{"formula": "bare tetragonal SrTiO3(001), SrO-ended", "case": "recoil ejection of Sr from the surface, T = 0 K, cell area A = 1.21 nm², outward recoil ⊥ surface, Sr bound to 8 substrate O atoms, height −0.19 Å relative to the topmost atom", "xc": "r2SCAN molecular dynamics", "remark": "not checked against measurements", "outward kinetic energy left to the Sr once it has escaped (estimated after a recoil of 11.77 eV) [eV]": 0.29, "outward kinetic energy left to the Sr once it has escaped (estimated after a recoil of 12.42 eV) [eV]": 0.84, "outward kinetic energy left to the Sr once it has escaped (estimated after a recoil of 15.75 eV) [eV]": 4.03}